Simulation summary

Crystal, Case, Method, Remark, Result
substitutional W at the Ir site of the Σ5 (310)[001] symmetric tilt grain boundary in CsCl-type IrAl, "substituting on the most open Ir site, one solute atom per 0.85 nm²", r2SCAN meta-GGA, not checked against measurements, "segregation energy E_seg (zero: solute substituting in bulk IrAl, negative: bound) -0.54 eV"
"thermal ALD of RuAl on Al-terminated RuAl(100) from [RuCl2(CO)3]2, then Al(CH3)2Cl, then H2", "doses: 10 Pa for 2 s then 100 Pa for 10 s then 100 Pa for 10 s, with 5 s purges", a mean-field microkinetic model on RPBE//rev-vdW-DF2 (worse than guessing on published processes), "this model missed its lab check; growth from the precursor alone may be false; the model has no sink for the precursor's carbon, so any that stays limits growth; saturation is unsure, as dense layers rebuild the surface; no growth of RuAl, with solid C favoured; that may be false, as this functional puts deposition too far uphill; the co-reactant alone keeps depositing its own metal; not yet steady", net areal density of Al atoms added per cycle at 400 °C -0.0076 atoms/nm²; net areal density of Ru atoms added per cycle at 400 °C 0.00 atoms/nm²
"CH3 adsorbed on fluorinated α-Al2O3(0001), with 15.3 bridging F per nm²", "coverage 0.73 per nm², intact", RPBE-D3//r2SCAN+rVV10, not checked against measurements, "adsorption energy, negative when adsorption is favourable -0.12 eV"
gaseous Cr(CO)3, -, PBE0-D3(BJ), a ground state's spin is unsure, energy of the singlet relative to the quintet 16.7 kJ/mol; relative energy of the triplet spin state with respect to the quintet 34.9 kJ/mol